According to rev-vdW-DF2, ScCp2Cl adsorbed on Al/Sc-terminated Al3Sc(111) precovered with 10.3 H per nm² (cell cross-section 2.03 nm^2) has a minimum adsorbate–surface Cl–Sc distance of 2.61 Å, a d_max(Sc-C) within the adsorbate of 2.49 Å, a length of the longest C-C bond within the adsorbed species of 1.42 Å and an intramolecular Sc–Cl bond length of the adsorbed species of 2.50 Å.